Simulation summary

Within optB86b-vdW on r2SCAN geometries, La incorporated on the Si sublattice in orthorhombic titanium disilicide [Fddd, orthorhombic] (remark: not checked against measurements; may not be converged with the cell's size) is found to have a solution energy of La relative to bulk La and bulk Si of 2.94 eV.
Within r2SCAN+rVV10, one Xe atom in hydrogenated amorphous silicon carbide (SiC:H) with 42% H (modelled as Si40C44H60) (at one cell's lowest site, centred 1.5 Å from the nearest atom of the undisturbed glass, closest contact Xe to H 2.42 Å) (remark: not checked against measurements; the glass is a bond-switching model) is found to have an E(host + dissolved gas) − E(host) − E(free gas) of 1.14 eV and a zero-point correction to the dissolution energy of 0.02 eV.
One N2 molecule in amorphous carbon-doped silicon oxide (SiCOH) with a methyl/Si molar ratio of one third (represented by Si30C10O55H30) (most stable site in a single supercell, center 3.24 Å from the nearest unperturbed host atom, shortest guest–host distance d(N–H) = 2.99 Å) was studied in rev-vdW-DF2 on r2SCAN+rVV10 geometries (remark: not checked against measurements; the glass is a bond-switching model), where its E(host + dissolved gas) − E(host) − E(free gas) equals -0.29 eV.
Within optB86b-vdW on r2SCAN geometries, the Al interstitial in hexagonal pentatitanium trisilicide [P63/mcm, hexagonal] (remark: not checked against measurements; it pushes an atom of Si off its site) is found to have a dissolution energy of Al, referenced to bulk Al of 0.79 eV.
a-SiOₓ with x = 1.5 and one extra Ru atom (charge state +2, EF at midgap, averaged over the lowest-energy site of each cell) was studied in HSE06 on r2SCAN geometries (remark: not checked against measurements; the glass is a bond-switching model; the glass settled further in some cells), where its solution energy with a gas-phase Ru atom as reference equals -1.05 eV.
Within PBEsol on rescaled r2SCAN geometries, the V_Al–F complex in cubic Mo3Al [Pm-3n, cubic] (F coordination: 5 Mo, incl. E_f(V_Al) vs. elemental Al, F source: HF, H2 released) (remark: not checked against measurements) is found to have a solution energy without ZPE correction of 5.22 eV and a solution energy with zero-point vibrational energy (ZPVE) evaluated at the r2SCAN level of 5.17 eV.
One CH4 molecule in borophosphosilicate glass (Si28B6P4O75, B:P:Si = 3:2:14) (most stable site in a single supercell, center 2.88 Å from the nearest unperturbed host atom, shortest guest–host distance d(H–O) = 2.61 Å) was studied in r2SCAN+rVV10 (remark: not checked against measurements; the glass is a bond-switching model), where its E(host + dissolved gas) − E(host) − E(free gas) equals -0.23 eV and its zero-point correction to the dissolution energy equals 0.06 eV.
Within DFT (r2SCAN), an extra In atom in organosilicate glass (SiCOH) with two methyl groups to three Si (charge 0, mean over cells' lowest sites) (remark: not checked against measurements; the glass is a bond-switching model) is found to have an E_sol (ref. bulk In) of 2.17 eV and a solution energy with a gas-phase In atom as reference of -0.23 eV.